First-principles data

As measured, CdSnAs2 (chalcopyrite, I-42d) has a density of 5.72 g/cm³. r²SCAN gives CdSnAs₂ (space group Pmn2₁) a calculated density of 5.516 g/cm³ and a mean nearest-neighbour (NN) spacing of 2.592 Å.
r²SCAN predicts that Ta₄Mn (space group I4/m) (at the lattice parameters of Ta₄Mo) has a DOS within ~0.2 eV of EF of 0.864 states/eV per atom.
SevenNet-l3i5+D3(BJ) (machine-learned potential) predicts that Cs2LuInI6 (space group P4/mmm) (P4/mmm order with 33% unlike pairs) has an atomic volume of 47 Å3/atom.
r2SCAN+D3(BJ) predicts that C₆H₁₀ClNPbS₂ (space group P1̄) (remark: doubtful) has a harmonic average of the effective mass of holes over crystal directions of 2.434 m0.
r²SCAN gives LaMgBi₂ (space group I4/mmm) (remark: doubtful) a DOS within ~0.2 eV of EF of 0.430 states/eV per atom.
HSE06 predicts that WTa₃Te₈ (space group P6̄m2) has a DOS within ~0.4 eV of EF of 0.415 states/eV per atom.
PBEsol gives Hf₃ScP₂ (space group P4̄m2) (at the lattice parameters of Hf₃ScAs₂) a DOS within ~0.2 eV of EF of 0.674 states/eV per atom.
HSE06 predicts that Tl₂RhF₆ (space group Fm3̄m) (uniaxial [110] strain of -1%) has a maximum site-projected spin moment of 0.764 Bohr magnetons.
HSEsol gives Mn6Fe3Co2Ni (space group Cm) (Cm order with 33% unlike pairs) a calculated VBM–CBM gap of 0.0 eV.
PBEsol predicts that Zr₃Ti₃Sn₂Pb (space group P6̄2m) has a formation enthalpy of -0.4 eV atom⁻¹.
Experiment gives SrCaSiO4 (α'L, Pna21) a density of 3.946 g/cm³ (X-ray density). r²SCAN gives SrCaSiO₄ (space group Cmcm) a calculated density of 4.585 g/cm³, a mean nearest-neighbour (NN) spacing of 1.993 Å, a cell parameter a of 5.149 Å, a unit-cell edge length b of 12.01 Å, a c-axis length of 5.150 Å and a ⟨d⟩ from the Si site to its 6 NNs of 1.815 Å.
vdW-DF2 predicts that PtPdCuGa (space group P4mm) has a DOS within ~0.2 eV of EF of 0.328 states/eV per atom and an average Fermi velocity of 7.252 10⁵ m/s.
r²SCAN gives Mn₅Pb₂Al (space group I4/mmm) a DOS within ~0.2 eV of EF of 0.484 states/eV per atom, a spin polarisation in the vicinity of the Fermi level of -27.50 % and a maximum site-projected spin moment of 3.943 Bohr magnetons.
PBEsol+DMFT predicts that Nb₂RuCo₃ (space group R3̄m) has a maximum long-time d-shell magnetic moment in the paramagnetic phase of 0.312 Bohr magnetons, a largest instantaneous d-shell magnetic moment of 1.753 Bohr magnetons and a mass enhancement m*/m of 1.398.
PET-OMat-S (machine-learned potential) predicts that MgHf2Ni4Al (space group P312) has a Hill-averaged shear modulus GH of 53.59 GPa, a polycrystalline Young's modulus (Hill) of 142.2 GPa, a largest normal-mode wavenumber at the simulation cell's Brillouin-zone center of 349.4 1/cm, an energy relative to the P3̄m1 ordering of -1.283 meV/atom, a Poisson's ratio νH in the Hill approximation of 0.327 and a longitudinal acoustic velocity (polycrystalline average) of 4.806 km/s.
GW (G0W0 from r2SCAN) gives NbVO₅ (space group P4/nmm) (uniaxial [001] strain of +1%) a calculated minimum direct energy gap of 3.246 eV.